Computed values

We ran DFT-PBE on Ti2MoAl (Fm-3m) and found that its ρ is 5.66 g/cc, its energy above the convex hull of competing phases is -39 meV per atom, its cohesive energy per atom is 5.39 eV per atom and its Fermi-level density of states is 0.79 per eV per atom.

We ran DD-RSH-CAM with spin-orbit coupling on Cs3TlCl6 (R-3c) and found that its theoretical smallest vertical gap relative to the band gap Eg, both from DD-RSH-CAM is 0.00 eV.

We ran DFT-HSE06 on LiAgS (Fddd) and found that its theoretical E_gap is 2.22 eV.

We ran r²SCAN+U on KNaCoO3 (P2_1) and found that its ρ is 2.92 g/cc and its energy above the convex hull of competing phases is 62 meV per atom.

When dysprosium oxide (Dy2O3) (R-3) is calculated with DFT-HSE06 (remark: 4f levels left out), the theoretical direct band gap is 5.77 eV. In experiments on Dy2O3 (Ia-3), the band gap is 4.8 eV.

We ran r²SCAN+rVV10 on BePdF6 (P1) and found that its net magnetization is 0.00 μB per atom.

When La3Ir9Pb2B4 (P6/mmm) is calculated with DFT-r2SCAN, the ρ is 14.77 g/cc and the Fermi-level density of states is 0.41 per eV per atom.

We ran DFT-r2SCAN on Ra3Tm4O9 (R-3) and found that its ρ is 9.29 g/cc and its energy above the convex hull of competing phases is -30 meV per atom.

When Ba4Co2S4I5 (I4/m) is calculated with r²SCAN+rVV10 (remark: the magnetic order is undecided), the net magnetization is 0.07 μB per atom.

We ran r²SCAN+rVV10 on Ba3Yb2O5Cl2 (I4/mmm) and found that its heat of formation is -3.25 eV per atom.

We ran DFT-PBE on Pb3SiO5 (P2_1) and found that its heat of formation is -1.68 eV per atom.

We ran DFT-r2SCAN on LiRhIn (P63/mmc) and found that its net magnetization is 0.00 μB per atom.

We ran DFT-r2SCAN on RbCrH2O (Ama2) and found that its net magnetization is 0.00 μB per atom.

When Na2WCl6 (P2_1/c) is calculated with r²SCAN+U, the heat of formation is -1.52 eV per atom.

When PbPtTe (Pca2_1) is calculated with DFT-r2SCAN, the net magnetization is 0.00 μB per atom.

We ran DFT-r2SCAN on K2FeO4 (Pnma) and found that its mean atomic volume is 16.2 Å^3/atom.

When Tm2AgGe3 (P6/mmm) is calculated with DFT-r2SCAN, the ρ is 9.02 g/cc, the energy above the convex hull of competing phases is 151 meV per atom and the Fermi-level density of states is 0.35 per eV per atom.

When LiPmF4 (I41/a) is calculated with DFT-r2SCAN, the mean atomic volume is 12.8 Å^3/atom.

When In2TiTeO8 (P2) is calculated with DFT-r2SCAN, the net magnetization is 0.00 μB per atom.

When MgCr2HfN4 (P2/m) is calculated with DFT-r2SCAN, the net magnetization is 0.00 μB per atom.

We ran DFT-PBE on WReB (P-62m) (spin-unpolarized) and found that its mean atomic volume is 12.2 Å^3/atom.

When BaSbO3 (R-3) is calculated with DFT-r2SCAN, the ρ is 6.68 g/cc, the energy above the convex hull of competing phases is 69 meV per atom and the cohesive energy per atom is 4.82 eV per atom.

When PCl5 (I4/m) is calculated with r²SCAN+D4, the ρ is 2.29 g/cc and the energy above the convex hull of competing phases is -76 meV per atom. In experiments on PCl5 (tetragonal, P4/n), the density is 2.11 g/cm³.

When FeCr3S6 (R-3) is calculated with DFT-PBE, the net magnetization is 0.20 μB per atom.

When CdNi2O4 (I4_1/a) is calculated with r²SCAN+U, the heat of formation is -1.07 eV per atom.

When As2O3 (Fdd2) is calculated with DFT-HSE06, the theoretical direct band gap is 5.13 eV. In experiments on As2O3 (monoclinic, P21/c), the band gap is 4.0 eV.

When NaCdMoF6 (P312) is calculated with r²SCAN+U, the mean atomic volume is 14.4 Å^3/atom.

When SrBe9O10 (R3) is calculated with DFT-r2SCAN, the ρ is 3.17 g/cc, the energy above the convex hull of competing phases is 101 meV per atom and the cohesive energy per atom is 6.10 eV per atom.

When Y3SiTe6 (P-1) is calculated with DFT-HSE06, the theoretical direct band gap is 1.18 eV.

We ran r²SCAN+D4 on HfNb2Br6 (P1) (no spin) and found that its ρ is 5.87 g/cc.

We ran DFT-r2SCAN on MnRuOs3 (Cmcm) and found that its largest atomic magnetic moment is 3.25 μ_B, its μ0M is 0.00 T, its absolute spin polarisation at the Fermi level is 0.0 % and its min(E_non-FM) − EFM is -258 meV per magnetic atom.

We ran DFT-r2SCAN on HfTi2H4 (Fd-3m) and found that its ρ is 7.06 g/cc, its energy above the convex hull of competing phases is -15 meV per atom, its cohesive energy per atom is 4.08 eV per atom and its Fermi-level density of states is 0.06 per eV per atom.